Simulation summary

## epsilon-indium sulfide, -0.5% uniaxial strain along [11-20]
HSE06 hybrid DFT results
average strain perpendicular to the loading direction: 0.182 %

## La2Pt2CuAuZn4 (P-4m2), +1.5% uniaxial strain along [110]
r2SCAN meta-GGA results
average strain perpendicular to the loading direction: -0.700 %

## Cu₅Ge (R32), +1.5% uniaxial strain along [11-20]
r2SCAN meta-GGA results
average strain perpendicular to the loading direction: -0.520 %

## alpha-SnO (P4/nmm), +2.4% uniaxial strain along [110]
r²SCAN+D3(BJ) results
average strain perpendicular to the loading direction: -0.434 %

## GaHgGd (P6₃/mmc), -1% uniaxial strain along [1-100]
DFT (PBEsol) results
average strain perpendicular to the loading direction: 0.352 %

## Rh2Pd3 (R-3m), +0.8% uniaxial strain along [1-100]
r2SCAN meta-GGA results
average strain perpendicular to the loading direction: -0.260 %

## In2Ga3P4Sb (R3m), -1.5% uniaxial strain along [11-20]
r2SCAN meta-GGA results
average strain perpendicular to the loading direction: 0.384 %

## Al₃Ir₂RuSc₃ (P6̄2m), -1.2% uniaxial strain along [0001]
r2SCAN meta-GGA results
average strain perpendicular to the loading direction: 0.371 %

## 1T-zirconium ditelluride, -2% uniaxial strain along [11-20]
r²SCAN+D3(BJ) results
average strain perpendicular to the loading direction: 0.405 %

## MgPb₃Se₄ (R3̄m), +1.5% uniaxial strain along [1-100]
r2SCAN meta-GGA results
average strain perpendicular to the loading direction: -0.464 %

## CoPt2Ni3Si6 (P4mm), -0.5% uniaxial strain along [110]
r2SCAN meta-GGA results
average strain perpendicular to the loading direction: 0.098 %

## MoWNbS₆ (P3m1), +1.5% uniaxial strain along [11-20]
r²SCAN+D3(BJ) results
average strain perpendicular to the loading direction: -0.342 %